Within r2SCAN+rVV10, a surface Ir atom (bonded to H and 9 Ir; level with the adsorbate-free surface's top heavy atom; one of 3 alike) beside the adsorbed product of the step SiHMe3 → SiMe3* + H* on bare Ir(111) (coverage 0.98 per nm²) (remark: the product may have lower forms) is found to have a bonded Ir–H distance of 1.90 angstrom, a min. Ir-Ir bond distance of 2.67 angstrom and a maximum Ir–Ir bond length of 2.78 angstrom.